harmonic transition-state theory on r2SCAN+rVV10//rev-vdW-DF2 gives the reaction HCHO* → HCO* + H* on Ru(0001) precovered with 2.9 CH2CHCH2 per nm² (1.02 nm² cell) (remark: the same calculation in rev-vdW-DF2 missed its lab check on clean surfaces' barriers) a lg(k_fwd/s⁻¹) at 200 °C of 12.3, a lg(k_fwd/s⁻¹) at 300 °C of 12.4 and a lg(k_fwd/s⁻¹) at 400 °C of 12.6.

harmonic transition-state theory on rev-vdW-DF2 gives the reaction Mo((CH3)3CN)2Cl2* → Mo(CH3C(CH2)(CH3)N)((CH3)3CN)Cl2* + H* on Mo(110) precovered with 14.3 Zn per nm² (1.75 nm² cell) (remark: this method missed its lab check on clean surfaces' barriers; an adsorbed state may be short-lived; may be too fast, as any rise to the separated fragments isn't counted) a lg(k_fwd/s⁻¹) at 200 °C of -4.2, a lg(k_fwd/s⁻¹) at 300 °C of -1.3 and a lg(k_fwd/s⁻¹) at 400 °C of 0.8.

harmonic transition-state theory on optB88-vdW//rev-vdW-DF2 gives the surface reaction OCHCH2CO_ads → CHCH2CO_ads + O_ads on single-crystal Ir(100) (remark: the same calculation in rev-vdW-DF2 missed its lab check on barriers) a lg(k_fwd/s⁻¹) at 200 °C of 6.9, a lg(k_fwd/s⁻¹) at 300 °C of 7.9, a lg(k_fwd/s⁻¹) at 400 °C of 8.7 and a 300 °C reverse rate constant per site at unit coverages, log10(k/s⁻¹) of 5.1.

harmonic transition-state theory on RPBE//rev-vdW-DF2 predicts that the reaction Rh(hfac)(CO)2* → Rh(CO)2* + hfac* on Rh(111) precovered with 0.6 hfac per nm² (1.57 nm² cell, hfac: hexafluoroacetylacetonate) (remark: the saddle is mainly another motion than the bond's breaking; may be too fast, as any rise to the separated fragments isn't counted) has a lg(k_fwd/s⁻¹) at 200 °C of 4.1, a lg(k_fwd/s⁻¹) at 300 °C of 5.7, a lg(k_fwd/s⁻¹) at 400 °C of 6.8 and a log10 of the reactive sticking coefficient at 300 °C, neglecting site blocking by the layer of -14.6.